Calculated properties

formula  system  method  remark  result
[Au(NH₃)(H₂O)₃]³⁺(aq) ⇌ [Au(NH₃)(OH)(H₂O)₂]²⁺(aq) + H⁺(aq)  -  r2SCAN-D4/SMD//B3LYP-D4 with 12 explicit outer waters  the same calculation in ωB97M-V/SMD missed its lab check; the method's mean absolute error on like measurements is 2.6 log units  dissociation constant (pKa, 25 °C) -2.2
dissociation step [P(OH)₄]⁺ = [PO(OH)₃] + H⁺ (aqueous)  -  PBE0-D3(BJ)/SMD//B3LYP-D4 with no outer waters and a literature proton hydration energy  the same calculation in ωB97M-V/SMD missed its lab check; the method's mean absolute error on like measurements is 4.1 log units  dissociation constant (pKa, 25 °C) -9.8
[WO(C₄H₄O₆)(OH)₂(H₂O)] = [WO₂(C₄H₄O₆)(OH)]⁻ + H₂O + H⁺ in water  ligand, in any protonation state: L-tartrate  r2SCAN-D4/SMD//B3LYP-D4 with no outer waters and a literature proton hydration energy  the same calculation in ωB97M-V/SMD missed its lab check; the method's mean absolute error on like measurements is 4.0 log units  dissociation constant (pKa, 25 °C) -0.9
loss of H⁺ and H₂O from [La(OH)(H₂O)₇]²⁺ to give [La(OH)₂(H₂O)₅]⁺ in aqueous solution  -  r2SCAN-D4/SMD//B3LYP-D4 with no outer waters and a literature proton hydration energy  the same calculation in ωB97M-V/SMD missed its lab check; the method's mean absolute error on like measurements is 4.0 log units  dissociation constant (pKa, 25 °C) 13.4
dissociation of aqueous C₅H₁₂NO₂S⁺ into H⁺ and C₅H₁₁NO₂S  ligand, in any protonation state: L-methioninate  ωB97M-V/SMD//B3LYP-D4 with no outer waters and a literature proton hydration energy  this method missed its lab check; the method's mean absolute error on like measurements is 3.0 log units  dissociation constant (pKa, 25 °C) 0.8; standard molar Gibbs energy of reaction at 25 °C 4.6 kJ mol⁻¹
acid-base equilibrium [TiO(OH)₃]⁻ + H₂O ⇌ H⁺ + [TiO(OH)₄]²⁻ in water  -  ωB97M-V/SMD//B3LYP-D4 with no outer waters and a literature proton hydration energy  this method missed its lab check; the method's mean absolute error on like measurements is 4.1 log units  dissociation constant (pKa, 25 °C) 17.8; standard molar Gibbs energy of reaction at 25 °C 101.7 kJ mol⁻¹
loss of H⁺ from the neutral complex [Ni(C₆H₄O₂)(H₂O)₄] to give [Ni(C₆H₄O₂)(OH)(H₂O)₃]⁻ in water  ligand, in any protonation state: catecholate  r2SCAN-D4/SMD//B3LYP-D4 with 12 explicit outer waters  the same calculation in ωB97M-V/SMD missed its lab check; the method's mean absolute error on like measurements is 2.6 log units  dissociation constant (pKa, 25 °C) 9.9
the aqueous equilibrium C2H5NO2 ⇌ C2H4NO2⁻ + H⁺  ligand, in any protonation state: glycinate  r2SCAN-D4/SMD//B3LYP-D4 with 12 explicit outer waters  the method's mean absolute error on like measurements is 2.0 log units  dissociation constant (pKa, 25 °C) 7.3